## beta-SiC, rhenium-on-carbon substitution, with the pure elements as reservoirs
r2SCAN with HSE06 band edges results
remark: not converged with the cell's size; not checked against measurements
defect formation energy at mid-gap: 7.41 eV
most stable charge state with the Fermi level at midgap: 1 e

## HfZrO4 (hafnium zirconium oxide) (space group P-1, #2), arsenic-on-oxygen substitution, an ordered alloy, on the 2i site with 1 Hf + 2 Zr + 1 O neighbours at a mean 2.20 Å, with the pure elements as reservoirs
r2SCAN with HSE06 band edges results
remark: not checked against measurements
defect formation energy at mid-gap: 8.22 eV
most stable charge state with the Fermi level at midgap: 1 e

## 3R-MoS2 (space group R3m, #160), tantalum in an interstitial position, with the pure elements as reservoirs
r2SCAN+rVV10 with HSE06 band edges results
remark: a lower state may be missing; not checked against measurements
defect formation energy at mid-gap: 2.68 eV
most stable charge state with the Fermi level at midgap: 1 e

## monoclinic ZrO2 (space group P21/c, #14), titanium in an interstitial position, with the pure elements as reservoirs
rev-vdW-DF2 with HSE06 band edges results
remark: a lower state may be missing; not checked against measurements
defect formation energy at mid-gap: -0.56 eV
most stable charge state with the Fermi level at midgap: 3 e